{"formula": "GaN(0001) having three Ga–OH and one Ga–H2O per four top-layer Ga atoms, with 8.6 Ga–OH per nm² then converted to Ga–Cl", "case": "lateral cell area of 1.05 nm²", "xc": "r²SCAN+rVV10", "remark": "a rebuilt layer, which a real surface needn't reach; the polar slab has an unscreened field; the starting surface has a lower form", "number of broken back bonds in the cell": 3}
{"formula": "initially unpassivated iridium (111) surface with fluorine adsorbed to an areal density of 23.6 atoms/nm²", "case": "lateral cell area of 0.76 nm²", "xc": "r²SCAN+rVV10", "remark": "a rebuilt layer, which a real surface needn't reach", "number of broken back bonds in the cell": 17}
{"formula": "initially bare (110)-oriented rutile TiO2 after replacement of 5.2 × 10¹⁴ O atoms/cm² with 2 F per atom removed", "case": "lateral cell area of 1.15 nm²", "xc": "r²SCAN+rVV10", "remark": "sensitive to the slab's thickness", "number of broken back bonds in the cell": 0.0}
{"formula": "initially bare monoclinic HfO2(-111), after adsorbing 5.3 HBr per nm²", "case": "1.31 nm² cell", "xc": "r²SCAN+rVV10", "remark": "a rebuilt layer, which a real surface needn't reach", "number of broken back bonds in the cell": 2}
{"formula": "hydroxylated rutile SnO2(110), with 4.7 terminal OH and 4.7 bridging OH per nm², after adsorbing 0.8 HCl per nm²", "case": "lateral cell area of 1.29 nm²", "xc": "r²SCAN+rVV10", "remark": "sensitive to the slab's thickness", "number of broken back bonds in the cell": 0.0}
{"formula": "a rearranged form of amorphous SiO2 with free OH, after adsorbing 5.5 HF per nm²", "case": "1.45 nm² cell", "xc": "r²SCAN+rVV10", "remark": "a rebuilt layer, which a real surface needn't reach; one patch of a glass that a learned potential made", "number of broken back bonds in the cell": 12}
{"formula": "initially bare β-Si3N4(10-10), after replacing 2 N by 3 O at 0.8 places per nm²", "case": "1.32 nm² cell", "xc": "r²SCAN+rVV10", "remark": "a rebuilt layer, which a real surface needn't reach", "number of broken back bonds in the cell": 3}
{"formula": "silicon (100)-(2×1) whose dimers each hold one OH and one hydrogen, all OH on the same side of the row, after 2.5 OH per nm² are replaced by chlorine", "case": "lateral cell area of 1.18 nm²", "xc": "r²SCAN+rVV10", "number of broken back bonds in the cell": 0.0}
{"formula": "initially unpassivated aluminum (110) surface with oxygen adsorbed to an areal density of 26.7 atoms/nm²", "case": "lateral cell area of 0.90 nm²", "xc": "r²SCAN+rVV10", "remark": "a rebuilt layer, which a real surface needn't reach", "number of broken back bonds in the cell": 60}
{"formula": "initially bare RuAl(110), after adsorbing 4.0 F per nm²", "case": "1.00 nm² cell", "xc": "r²SCAN+rVV10", "remark": "a rebuilt layer, which a real surface needn't reach; r2SCAN+rVV10's magnetism here may be an artefact", "number of broken back bonds in the cell": 9}
{"formula": "initially unpassivated palladium (111) surface with hydrogen adsorbed to an areal density of 22.9 atoms/nm²", "case": "lateral cell area of 0.79 nm²", "xc": "r²SCAN+rVV10", "remark": "its electronic state is in doubt; r2SCAN+rVV10's magnetism here may be an artefact", "number of broken back bonds in the cell": 0.0}
{"formula": "initially unpassivated nickel (110) surface with hydrogen adsorbed to an areal density of 17.7 atoms/nm²", "case": "lateral cell area of 0.68 nm²", "xc": "r²SCAN+rVV10", "remark": "its electronic state is in doubt", "number of broken back bonds in the cell": 0.0}
{"formula": "AlN(0001) having three Al–NH2 and one Al–NH3 per four top-layer Al atoms, with 9.0 Al–NH2 per nm² then converted to Al–Cl", "case": "lateral cell area of 1.00 nm²", "xc": "r²SCAN+rVV10", "remark": "the polar slab has an unscreened field", "number of broken back bonds in the cell": 0.0}
{"formula": "hydroxyl-terminated cubic bixbyite In2O3(111) carrying 3.4 bridging OH groups per nm², after 3.4 OH groups per nm² were each replaced by one Cl", "case": "lateral cell area of 1.78 nm²", "xc": "r²SCAN+rVV10", "number of broken back bonds in the cell": 0.0}
{"formula": "initially unpassivated copper (100) surface with hydrogen adsorbed to an areal density of 3.9 atoms/nm²", "case": "lateral cell area of 1.01 nm²", "xc": "r²SCAN+rVV10", "number of broken back bonds in the cell": 0.0}
{"formula": "surface-fluorinated α-Al2O3(0001) having 15.3 bridge-bonded F/nm² and then taking up 5.8 HF/nm²", "case": "lateral cell area of 1.37 nm²", "xc": "r²SCAN+rVV10", "remark": "a rebuilt layer, which a real surface needn't reach", "number of broken back bonds in the cell": 8}